First-principles data

According to PBE0, CuInTe2 (I-42d) has a Debye temp. of 205 K. In the lab, it shows a Debye temperature of 195 K (chalcopyrite).
At the r2SCAN0 level, stibnite S3Sb2 (Pnma) shows a Debye temp. of 192 K. In the lab, it shows a Debye temperature of 310 K (orthorhombic).